Computed values

Formula; System; Functional; Remark; Result
unsupported (101) nanosheet comprising 8 cationic layers of orthorhombic Pca21-Hf0.5Zr0.5O2; Ps along c, interleaved Hf and Zr atomic layers, double-sided HF adsorption, 1 per side per 37 Å² cell; LDA on r²SCAN+rVV10 geometries; "not checked against measurements; includes the effect of the field from its faces' net charge; it may have no barrier to the lower form; only metastable"; "slab energy in excess of the bulk crystal and free HF at 0 K, divided by the total area of both surfaces 0.757 J m⁻²; energy measured from the monoclinic (P21/c) bulk and a reservoir of free HF at 0 K 260.8 meV per cation"
unsupported (001) nanosheet comprising 3 cationic layers of orthorhombic Pca21-ZrO2; polar c axis, bare surfaces; r²SCAN on r²SCAN+rVV10 geometries; "not checked against measurements; includes the effect of the field from its faces' net charge; it may have no barrier to the lower form; only metastable"; "surface excess energy per unit area relative to the parent crystal, averaged over both sides 2.190 J m⁻²; energy with respect to the bulk monoclinic (P21/c) phase 1266.2 meV per cation"
unsupported (111) nanosheet comprising 2 cationic layers of orthorhombic Pca21-HfO2; polar c axis, 1×2 supercell, 1 O²⁻ added to the positive surface and as many removed from the negative surface per 90 Å² cell, surfaces labeled by the as-cut polarization; one-shot HSE06 on r²SCAN+rVV10 orbitals and geometries; "not checked against measurements; the film left that phase as it relaxed, and what it became depends on the search"; "surface excess energy per unit area relative to the parent crystal, averaged over both sides 1.054 J m⁻²; energy with respect to the bulk monoclinic (P21/c) phase 810.8 meV per cation; formation energy per surface charge pair, referenced to the bare film (negative values are favorable) -1.961 eV"